DFT results

RPBE-D3//r2SCAN+rVV10 gives W(NtBu)2(NMe2)2 adsorbed on hydroxylated monoclinic HfO2(-111), with 2.3 terminal OH and 2.3 bridging OH per nm² (0.57 intact molecules per nm²) (remark: not checked against measurements; at best metastable, as a reacted form is lower in r2SCAN+rVV10) an adsorption energy E$_{ads}$ (negative = exothermic) of -1.44 eV.